Simulation summary

r²SCAN gives a neutral gold vacancy (V_Au) in tetragonal Nb3Au2 in I4/mmm (Au-rich) a unrelaxed formation energy of 1.99 eV and a change of net moment of 0.0 μB. HSE predicts that N on O's site next to Sc on Hf's site in monoclinic HfO2 in P21/c has a binding energy (positive if they attract) (Fermi level at mid-gap) of -0.39 eV, a binding energy (positive if they attract) (Fermi level at the conduction band's bottom) of -0.39 eV and a binding energy (positive if they attract) (between neutral defects) of 1.66 eV. r²SCAN gives the (110) rutile niobium dioxide surface (terminated by O over Nb2O2) a surface energy of 1.10 J/m². r²SCAN predicts that the (100) surface of Sc6Rh7Al16 in Fm-3m (ending in Sc4Rh3 over 4 Al) has a work function of 3.31 eV. r²SCAN with HSE06 band edges predicts that a tellurium-for-antimony substitution (Te_Sb) in orthorhombic CoSbS3 in Pnma (remark: further charges may be stable) has a transition level above valence band (+1/-1) of 0.70 eV and a transition level below conduction band (+1/-1) of 0.35 eV. r²SCAN+rVV10 predicts that the (001) orthorhombic Ba3Al2As4 surface in Pnma (terminated by As over 2 Al) has a tensile surface stress averaged over directions of -0.3 N/m. HSE predicts that a fluorine–germanium defect pair (F_i–Ge_In) in bixbyite indium sesquioxide in Ia-3 (remark: Ge_In–F_i can rearrange into a lower defect; shallow levels aren't counted) has a highest stable charge of 1 e and a lowest stable charge of 0 e. r²SCAN with HSE06 band edges predicts that a platinum vacancy (V_Pt) in triclinic PtSi3P2 in P1 (site 1a at 0 0 0) has a transition level above valence band (0/-1) of 0.57 eV, a transition level below conduction band (0/-1) of 0.45 eV, a transition level above valence band (-1/-2) of 1.01 eV and a transition level below conduction band (-1/-2) of 0.01 eV. r²SCAN+rVV10 gives the (110) surface of CaCl2 in P42/mnm (ending in Cl over Ca2Cl2, from the bulk band edges) an electron affinity of 2.38 eV. r²SCAN gives the (100) Th6Mn23-type Zr6Fe23 surface in Fm-3m (terminated by Zr4Fe3 over 4 Fe) a work function of 3.67 eV. r²SCAN gives a dilute Pd solute in ScNbB4 in Immm (remark: it replaces Nb) a heat of solution at saturation of 1.94 eV and a change of volume of 1.6 Å³ per solute atom. r²SCAN with HSE06 band edges gives andalusite (Al2SiO5) (remark: only lower bounds) a p type limit above valence band of 1.55 eV and a n type limit below conduction band of 1.60 eV. r²SCAN predicts that the (0001) titanium aluminum carbide 312 MAX phase surface (terminated by Ti over C) has a work function of 4.71 eV. r²SCAN gives the (110) tetragonal ZrV2Ga4 surface in I4/mmm (terminated by ZrGa2 over Ga) a work function of 3.95 eV. r²SCAN predicts that the (221) orthorhombic La2SnS5 surface in Pbam (terminated by LaS over S) has an outer atoms move out from slab middle (S) of -0.17 Å and an outer atoms move out from slab middle (La) of -0.24 Å. r²SCAN+rVV10 with HSE06 band edges gives a hydrogen interstitial defect (H_i) in orthorhombic ordered Mg0.25Cd0.75Te in Amm2 a transition level above valence band (+1/-1) of 1.00 eV and a transition level below conduction band (+1/-1) of 0.92 eV. r²SCAN predicts that the (10-11) CaCu5-type YbNi5 surface (terminated by a half layer of Ni over Ni and YbNi2) has a work function of 4.19 eV. r²SCAN gives the (010) orthorhombic K2PdS2 surface in Immm (terminated by S over K2Pd, from the bulk band edges) an electron affinity of 4.08 eV. DD-RSH-CAM gives Mg on Li's site in Li2PdO2 in Immm (remark: further charges may be stable) a transition level above valence band (+1/0) of 3.07 eV and a transition level below conduction band (+1/0) of 1.78 eV. r²SCAN predicts that the (100) surface of YNi2 in Fd-3m (ending in half a plane of Y over 2 Ni) has a work function of 3.22 eV. r²SCAN with HSE06 band edges predicts that a titanium-for-tantalum substitution (Ti_Ta) in monoclinic Mg2TaN3 in C2/m (in the growth that favours it most) has a formation energy with Fermi level at valence band top (charge 0) of 1.40 eV and a formation energy with Fermi level at valence band top (charge -1) of 1.41 eV. r²SCAN with HSE06 band edges predicts that a cobalt interstitial defect (Co_i) in B-tantalum(V) oxide in C2/c (remark: further charges may be stable) has an emission width at 300 K (hole capture at charge +1) of 0.59 eV. r²SCAN predicts that magnetoplumbite-type CA6 has a volume of 9.1 Å³ per atom. r²SCAN predicts that the (100) cubic Mg6MnS8 surface in Fm-3m (terminated by Mg2MnS4 over S, from the bulk band edges) has an electron affinity of 4.94 eV.